{"formula": "clean m-HfO2(-111)", "case": "Hf atom (bonded to 4 N, and to 2 O of the surface) of intact adsorbed Hf(NEtMe)4, areal coverage of 0.76 per square nanometer", "xc": "r2SCAN on r2SCAN+rVV10 geometries", "Bader charge of Hf (ground state) [e]": 2.48, "Bader charge of Hf (with the core hole, counting its charge) [e]": 2.51, "adsorbate's gain of Bader electrons with the core hole (which overstates the charge transfer)": 0.28}